Calculated properties

spinel ZnGa2O4, uniaxial strain ∥ [001]: +1.6%; GLLB-SC; electron band mass: 0.29 m_0
orthorhombic KBa2BiO5 (Immm, orthorhombic), biaxially strained by -1.5% in the (010) plane, cell otherwise fixed; SG4; electron band mass: 0.77 m_0
scheelite-type CaMoO4 (I41/a), +6.75% shear strain between [110] and [001]; WC; electron band mass: 2.82 m_0
monoclinic Cd5BeS3Te3 (Cm, monoclinic); GGA-PBEsol; electron band mass: 0.11 m_0
rhombohedral BaAl2TiO6 (R32, rhombohedral); MS1; electron band mass: 0.98 m_0
triclinic LiSn2Cl5 (P1, triclinic), biaxially strained by +3% in the (001) plane, cell otherwise fixed; r²SCAN-L (remark: doubtful); electron band mass: 0.92 m_0
monoclinic Ca5BiPO2 (Cm, monoclinic); r²SCAN (remark: doubtful); electron band mass: 0.29 m_0
monoclinic ordered Ag2Si0.5Ge0.5S3 (Cm, monoclinic); PBEsol+D3(BJ); electron band mass: 0.18 m_0
orthorhombic Mg2VO3 (Immm, orthorhombic); vdW-DF-C09; electron band mass: 0.38 m_0
tetragonal CdPb4S5 (I4/mmm, tetragonal), uniaxial strain ∥ [100]: +1%; r²SCAN; electron band mass: 0.26 m_0
tetragonal ordered LaSbO2I1.5Br0.5 (I4mm, tetragonal); rev-vdW-DF2; electron band mass: 0.25 m_0
trigonal AlSiO3 (P-31m, trigonal), (0001) in-plane biaxial strain of +0.5%; vdW-DF2; electron band mass: 0.47 m_0